formula, space group, functional, result
Na2S, P63/mmc, HSE06+D3, magnetization M 0.0 μB/atom
Mg2SnBi4, R3m, r2SCAN, magnetization M 0.0 μB/atom
cubic Sc3BiN, "Pm-3m, cubic", r2SCAN, density ρ 6.58 g cm⁻³; energy above the lowest-energy combination of other phases 159 meV/atom; atomisation energy per atom 4.94 eV atom⁻¹; total density of states (TDOS) at EF 0.76 per eV per atom
orthorhombic Fe2Zn, "Immm, orthorhombic", r2SCAN, atomic volume 12 Å³ per atom
monoclinic Y5Ru2O12, "C2/m, monoclinic", r2SCAN, "r2SCAN BTE mean free path Λ50 at 50% thermal conductivity accumulation at 300 K 71.9 nm; four-phonon contribution to the total scattering rate of heat-carrying phonons at 300 K (BTE, r2SCAN) 3.1 %; phonon thermal conductivity divided by linear expansion coefficient at 300 K from r2SCAN 1.66 MW/m"
rhombohedral Pt2TeSe, "R3m, rhombohedral", r2SCAN, bulk modulus K 56 GPa
BiZrO4, P-1, r2SCAN, "BTE-calculated LTC along the a axis at 300 K using r2SCAN 2.50 W/(m K); b-axis κl at T = 300 K obtained by solving the BTE with the r²SCAN functional 2.34 W/(m K); lattice thermal conductivity κL in the c direction at 300 K from the phonon BTE with the r2SCAN functional 2.19 W/(m K); r2SCAN BTE mean free path Λ50 at 50% thermal conductivity accumulation at 300 K 20.7 nm; mean κ_lat at 300 K with no phonon–isotope scattering (r2SCAN phonon BTE) 2.35 W/(m K); four-phonon contribution to the total scattering rate of heat-carrying phonons at 300 K (BTE, r2SCAN) 7.5 %"
monoclinic Mg9HfV3O14, "Pm, monoclinic", r2SCAN+U, bulk modulus K 145 GPa